First-principles data

ferroelectric LiNbO3 in R3c, Ta on Nb's site | r²SCAN | Bader charge of the Ta atom (defect charge +4): 2.97 e | Bader charge of the Ta atom (defect charge 0): 3.02 e
α-Al2O3 in R-3c, interstitial Ta | r²SCAN | Bader charge of the Ta atom (defect charge +3): 1.82 e | Bader charge of the Ta atom (defect charge +1): 0.69 e | Bader charge of the Ta atom (defect charge 0): 0.11 e | Bader charge of the Ta atom (defect charge -2): -0.94 e | Bader charge of the Ta atom (defect charge -3): -1.21 e
monoclinic InAl7N8 in Cm, point defect Ta_{i}, ordered alloy | r²SCAN (remark: this charge state isn't settled) | Bader charge of the Ta atom (defect charge +5): 2.55 e | Bader charge of the Ta atom (defect charge +4): 2.02 e | Bader charge of the Ta atom (defect charge +3): 1.58 e | Bader charge of the Ta atom (defect charge +2): 1.10 e | Bader charge of the Ta atom (defect charge +1): 0.82 e | Bader charge of the Ta atom (defect charge 0): 0.71 e
monoclinic ScAl7N8 in Cm, point defect Ta_{Al}, chemically ordered alloy, 2a site, 4 N neighbors, mean bond length 1.91 Å | r²SCAN (remark: this charge state isn't settled) | Bader charge of the Ta atom (defect charge 0): 1.84 e | Bader charge of the Ta atom (defect charge -1): 1.45 e